rhombohedral LaInF6 (R-3) / DFT-PBEsol / average nearest-neighbor distance: 2.109 Å / mean bond length between the In site and its 6 nearest neighbours: 2.080 Å
cubic NbPtCu4 (F-43m), +1.6% biaxial (110) strain at constant perpendicular cell length / DFT-r2SCAN / average nearest-neighbor distance: 2.538 Å / shortest Pt nearest-neighbour distance: 2.814 Å / maximum distance from Pt to its first-shell neighbors: 2.979 Å
monoclinic GeBiTe2Se (C2), +1% biaxial (001) strain at constant perpendicular cell length / r2SCAN+D3(BJ) / average nearest-neighbor distance: 2.592 Å / shortest Ge nearest-neighbour distance: 2.385 Å / maximum distance from Ge to its first-shell neighbors: 2.598 Å
trigonal Zr3NbGa2N2 (P3m1), at the lattice parameters of Ti3NbGa2N2 / DFT-r2SCAN / average nearest-neighbor distance: 2.285 Å / mean bond length between the Zr site and its 3 nearest neighbours: 2.161 Å